First-principles data

| crystal | symmetry | theory | resistivity at 300 K (a) [μΩ cm] | resistivity at 300 K (c) [μΩ cm] |
|---|---|---|---|---|
| tetragonal FeCo5Ga4 | P4/mmm | PBEsol | 12 | 18 |